Crystal  Space group  Case  Functional  Remark  Result
intermetallic TiNiCd  P-62m, no. 189  neutral vacancy on the Ni sublattice (next to 3 Cd, 2 Ni and 6 Ti), 27-atom simulation cell, with respect to the elemental phases  SevenNet-0 (machine-learned potential)  doubtful: it relaxed to a cell whose proportions differ from the given one's by over 8%  E_form 0.21 eV
fluorite-type cobalt disilicide  -  -  revTPSS  -  DOS near E_F (about ±0.4 eV) 0.358 states/eV per atom